Calculated properties

## rhombohedral C1 N4 Ti8 (R-3m, rhombohedral), neutral N-site vacancy (V_N) (site 2 of 2), simulation box of 26 atoms
DFT (r2SCAN) results
average nearest-neighbor outward relaxation at the defect site: 0.046 Å
largest displacement of a host atom: 0.073 Å

## trigonal Mo3 S7 Ta1 Te1 (P3m1, trigonal), neutral S-site vacancy (V_S) (site 1 of 7), simulation box of 36 atoms
r2SCAN+rVV10 results
average nearest-neighbor outward relaxation at the defect site: 0.206 Å
largest displacement of a host atom: 0.418 Å

## hexagonal As4 Rh6 Sr1 (P-6m2, hexagonal), neutral Rh-site vacancy (V_Rh) (11-fold site), simulation box of 33 atoms
DFT (r2SCAN) results
average nearest-neighbor outward relaxation at the defect site: -0.032 Å
largest displacement of a host atom: 0.142 Å

## monoclinic ordered Sc0.125In0.75Al0.125N (C2/m, monoclinic), neutral In-site vacancy (V_In) (site 1 of 3), simulation box of 32 atoms
DFT (r2SCAN) results
average nearest-neighbor outward relaxation at the defect site: 0.105 Å
largest displacement of a host atom: 0.519 Å

## trigonal Ga1 Pd1 U1 (P31m, trigonal), neutral Ga-site vacancy (V_Ga), simulation box of 27 atoms
DFT-PBEsol results
average nearest-neighbor outward relaxation at the defect site: -0.032 Å
largest displacement of a host atom: 0.140 Å

## tetragonal Cu1 Hf4 S8 (I-4m2, tetragonal), neutral Hf-site vacancy (V_Hf), simulation box of 26 atoms
DFT (r2SCAN) results
average nearest-neighbor outward relaxation at the defect site: 0.065 Å
largest displacement of a host atom: 0.151 Å

## α-osmium tetraphosphide, neutral P-site vacancy (V_P) (next to 2 Os and 2 P), simulation box of 30 atoms
DFT (r2SCAN) results
average nearest-neighbor outward relaxation at the defect site: -0.049 Å
largest displacement of a host atom: 0.217 Å

## Mg2LaNi9 (R-3m), neutral Ni vacancy (site 2 of 3), 36-atom cell
DFT (r2SCAN) results
average nearest-neighbor outward relaxation at the defect site: 0.034 Å
largest displacement of a host atom: 0.246 Å

## rhombohedral Ag4 Cu3 (R-3m, rhombohedral), neutral Cu-site vacancy (V_Cu) (next to 3 Ag and 9 Cu), simulation box of 28 atoms
DFT (r2SCAN) results
average nearest-neighbor outward relaxation at the defect site: -0.029 Å
largest displacement of a host atom: 0.065 Å

## tetragonal Ca2 Ga7 Zn1 (P-4m2, tetragonal), neutral Ca-site vacancy (V_Ca), simulation box of 30 atoms
DFT (r2SCAN) results
average nearest-neighbor outward relaxation at the defect site: -0.024 Å
largest displacement of a host atom: 0.046 Å

## tetragonal ordered LaRh2Ge1.5Si0.5 (P-4m2, tetragonal), neutral Ge-on-Rh antisite defect (Ge_Rh) (site 1 of 3), simulation box of 40 atoms
DFT (r2SCAN) results
average nearest-neighbor outward relaxation at the defect site: 0.080 Å
largest displacement of a host atom: 0.080 Å

## hexagonal In1 O2 Ti4 Zn1 (P-6m2, hexagonal), neutral Zn-on-Ti antisite defect (Zn_Ti) (site 2 of 2), simulation box of 32 atoms
DFT (r2SCAN) results
average nearest-neighbor outward relaxation at the defect site: 0.040 Å
largest displacement of a host atom: 0.235 Å

## triclinic Hf1 Nb1 Te8 Zr2 (P-1, triclinic), neutral Te-site vacancy (V_Te) (site 2 of 4), simulation box of 24 atoms
r2SCAN+D3(BJ) results
average nearest-neighbor outward relaxation at the defect site: 0.405 Å
largest displacement of a host atom: 0.561 Å

## tetragonal Al2 Au1 Nb1 (P4/mmm, tetragonal), neutral Al-on-Nb antisite defect (Al_Nb), simulation box of 32 atoms
DFT (r2SCAN) results
average nearest-neighbor outward relaxation at the defect site: -0.028 Å
largest displacement of a host atom: 0.114 Å

## tetragonal Sn1 Ti1 Zr2 (P4/mmm, tetragonal), neutral Ti-on-Sn antisite defect (Ti_Sn), simulation box of 32 atoms
DFT (r2SCAN) results
average nearest-neighbor outward relaxation at the defect site: -0.083 Å
largest displacement of a host atom: 0.109 Å

## monoclinic Mg1 O8 Ta2 Ti1 (C2, monoclinic), neutral O-site vacancy (V_O) (next to 2 Ta and 1 Ti), simulation box of 48 atoms
hybrid DFT (HSE06) results
average nearest-neighbor outward relaxation at the defect site: -0.020 Å
largest displacement of a host atom: 0.222 Å

## cubic Ag1 Cs2 F6 Sc1 (Fm-3m, cubic), neutral Ag-site vacancy (V_Ag), simulation box of 40 atoms
DFT (r2SCAN) results
average nearest-neighbor outward relaxation at the defect site: 0.063 Å
largest displacement of a host atom: 0.118 Å

## tetragonal Al2 Co2 Ti1 (I4/mmm, tetragonal), neutral Al-site vacancy (V_Al), simulation box of 25 atoms
DFT (r2SCAN) results
average nearest-neighbor outward relaxation at the defect site: -0.017 Å
largest displacement of a host atom: 0.048 Å

## hexagonal Ga1 Mg14 Sn1 (P-6m2, hexagonal), neutral Ga-on-Mg antisite defect (Ga_Mg) (next to 12 Mg), simulation box of 32 atoms
DFT (r2SCAN) results
average nearest-neighbor outward relaxation at the defect site: -0.033 Å
largest displacement of a host atom: 0.071 Å

## tetragonal Fe1 Ge1 Mg2 Rh4 (P4/mmm, tetragonal), neutral Mg-site vacancy (V_Mg) (site 2 of 2), simulation box of 32 atoms
DFT (r2SCAN) results
average nearest-neighbor outward relaxation at the defect site: -0.060 Å
largest displacement of a host atom: 0.060 Å

## hexagonal B1 Ge3 Ta5 (P63/mcm, hexagonal), neutral Ta-site vacancy (V_Ta) (8-fold site), simulation box of 36 atoms
DFT (r2SCAN) results
average nearest-neighbor outward relaxation at the defect site: -0.116 Å
largest displacement of a host atom: 0.128 Å

## Ta5As2P3 (P-6m2), neutral Ta vacancy (site 3 of 3), 30-atom cell
DFT (r2SCAN) results
average nearest-neighbor outward relaxation at the defect site: -0.019 Å
largest displacement of a host atom: 0.052 Å

## tetragonal C5 Ge1 Si6 (P-4m2, tetragonal), neutral C-on-Si antisite defect (C_Si) (site 1 of 3), simulation box of 48 atoms
DFT (r2SCAN) results
remark: doubtful: the cells may differ in a second way, such as a distortion that only some of them made, so their differences needn't come from the stated change
average nearest-neighbor outward relaxation at the defect site: -0.092 Å
largest displacement of a host atom: 0.496 Å

## monoclinic Cd3 Ge1 In2 O8 (Cm, monoclinic), neutral O-site vacancy (V_O) (site 7 of 8), simulation box of 28 atoms
DFT-PBEsol results
average nearest-neighbor outward relaxation at the defect site: -0.202 Å
largest displacement of a host atom: 0.372 Å

## tetragonal B1 Ba1 Ir2 P1 (I4mm, tetragonal), neutral Ir-site vacancy (V_Ir), simulation box of 25 atoms
DFT (r2SCAN) results
average nearest-neighbor outward relaxation at the defect site: -0.152 Å
largest displacement of a host atom: 0.299 Å

## monoclinic Ge6 Pd4 Sc5 (C2/m, monoclinic), neutral Pd-site vacancy (V_Pd), simulation box of 30 atoms
DFT (r2SCAN) results
average nearest-neighbor outward relaxation at the defect site: -0.038 Å
largest displacement of a host atom: 0.151 Å

## tetragonal Au1 Ga2 Se4 (P-42m, tetragonal), neutral Se-site vacancy (V_Se), simulation box of 28 atoms
DFT (r2SCAN) results
average nearest-neighbor outward relaxation at the defect site: 0.874 Å
largest displacement of a host atom: 1.081 Å

## monoclinic Ge1 O5 Sn1 Sr1 (C2/c, monoclinic), neutral Sn-site vacancy (V_Sn), simulation box of 32 atoms
DFT-PBEsol results
average nearest-neighbor outward relaxation at the defect site: -0.045 Å
largest displacement of a host atom: 0.676 Å

## orthorhombic Cl3 K2 Tl1 (Immm, orthorhombic), neutral Cl-site vacancy (V_Cl) (site 2 of 2), simulation box of 30 atoms
hybrid DFT (HSE06) results
average nearest-neighbor outward relaxation at the defect site: -0.013 Å
largest displacement of a host atom: 0.387 Å

## trigonal I1 O6 Pb1 Sc1 (P312, trigonal), neutral O-site vacancy (V_O), simulation box of 27 atoms
DFT (r2SCAN) results
average nearest-neighbor outward relaxation at the defect site: 0.079 Å
largest displacement of a host atom: 0.298 Å

## tetragonal Hg6 S2 Se3 Te1 (P-4m2, tetragonal), neutral Hg-site vacancy (V_Hg) (site 2 of 3), simulation box of 24 atoms
DFT (r2SCAN) results
average nearest-neighbor outward relaxation at the defect site: -0.422 Å
largest displacement of a host atom: 1.229 Å

## cubic Bi1 Sb1 Zr6 (Pm-3, cubic), neutral Sb-site vacancy (V_Sb), simulation box of 32 atoms
DFT (r2SCAN) results
average nearest-neighbor outward relaxation at the defect site: 0.057 Å
largest displacement of a host atom: 0.076 Å